Calculated properties

Compound  Symmetry  System  Method  Remark  Result
intermetallic BaMg2PtAu  I4mm, #107  -  rMS-RPBEl  -  cell volume per atom 24.3 Å³/atom
KTlAu4Nb2S8  Pm, #6  -  DFT-PBEsol  -  mass per unit volume 5.875 g/cm³; ⟨dNN⟩ 2.459 Å; a-axis lattice constant 5.776 Å; b 8.001 Å; unit-cell parameter c 9.284 Å; angle between the a and c axes of the conventional cell 103.9 deg
Mn2PtGe (manganese platinum germanide)  P4/mmm, #123  -2.4% uniaxial strain along [100]  DFT-r2SCAN  -  magnetic moment 1.97 μB/atom
VRhSb (vanadium rhodium antimonide)  F-43m, #216  -  DFT (LDA)  -  cell volume per atom 17.6 Å³/atom
Mg4STe3  P3m1, #156  -  DFT-PBEsol  -  Debye temperature (elastic) 197.4 K
PbGe2Si3N8  R-3m, #166  -  DFT-r2SCAN  -  me* 0.30 mₑ
Si3GeSn2  I-4m2  +3% biaxial strain in the (001) plane  DFT-r2SCAN  -  cell volume per atom 26.1 Å³/atom
NiAs-type scandium monotelluride  -  -  DFT-r2SCAN  -  cell volume per atom 25.6 Å³/atom
Sr2CaPd3Si6  C2/m  -  DFT-HSE06  -  ΔEf -0.64 eV/atom
Zr2Ni2GaSb (zirconium nickel gallium antimonide)  I-42d, #122  -  PET-OMat-S (machine-learned potential)  -  Hill shear modulus 70.50 GPa; E_VRH 177.2 GPa; C11 235.6 GPa; C12 67.00 GPa; C13 64.56 GPa; C33 228.7 GPa
KIF2  P63/mmc, #194  -1.5% biaxial strain in the (10-10) plane  DFT-HSE06  -  cell volume per atom 26.3 Å³/atom
Ge2SSe3  C2/m, #12  -  r²SCAN+rVV10  -  mean distance d_avg of the 6 nearest atoms from the Ge site 2.519 Å
K2CuAuO4  Amm2  on the lattice of Rb2CuAuO4  MACE-MPA-0+D3(BJ) (machine-learned potential)  without LO-TO splitting  maximum zone-center phonon frequency (no LO-TO splitting) 608 cm-1
intermetallic FeCo4Al3  P4/mmm, #123  -  DFT-PBEsol  without LO-TO splitting  maximum zone-center phonon frequency (no LO-TO splitting) 402 cm-1
MgZnSe2 (magnesium zinc selenide)  R-3m, #166  +2% biaxial strain in the (0001) plane  DFT-r2SCAN  -  strain energy 7.172 meV per atom; average in-plane stress (tensile positive) 2.919 GPa
FrK3Br4 (francium potassium bromide)  Cmmm, #65  -  HISS+SOC  doubtful  directionally averaged hole effective mass (harmonic mean) 1.357 mₑ